One impact of a neutral 15 eV Ar atom on pristine (100) facet of TiN (impinging along the normal, 0.1 Å off the middle of the widest gap between top atoms, lateral distances 1.40 Å and 1.58 Å to two N atoms at the top, 0 K slab) was studied in r²SCAN molecular dynamics (remark: not checked against measurements; one trajectory, not a mean), where its kinetic energy of the reflected Ar equals 4.09 eV, its share of its energy that the reflected Ar keeps equals 27.2 %, its exit angle of the reflected Ar (from the normal) equals 1 degrees and its scattering angle of the reflected Ar (from its incident direction) equals 179 degrees. One impact of a neutral 35 eV Ar atom on clean Ru(0001) (normal incidence, impact parameter 0.77 Å to a topmost Ru and 1.30 Å to a second Ru 2.0 Å below the top, T = 0 K) was studied in r²SCAN molecular dynamics (remark: one trajectory, not a mean), where its kinetic energy of the reflected Ar equals 14.79 eV, its share of its energy that the reflected Ar keeps equals 42.3 %, its exit angle of the reflected Ar (from the normal) equals 35 degrees and its scattering angle of the reflected Ar (from its incident direction) equals 145 degrees. One impact of a neutral 25 eV Ar atom on reconstructed amorphous SiO₂ with F (incident along the normal, aimed at a point 0.1 Å from the highest atom, which is F, on a line that passes 0.10 Å from F 0.8 Å above the top and 1.02 Å from Si 0.4 Å below the top, slab at 0 K) was studied in r²SCAN molecular dynamics (remark: not checked against measurements; the total energy wasn't well conserved; the slab is thin for this impact; one trajectory, not a mean; a learned potential made the glass), where its kinetic energy of the reflected Ar equals 0.53 eV and its share of its energy that the reflected Ar keeps equals 2.1 %.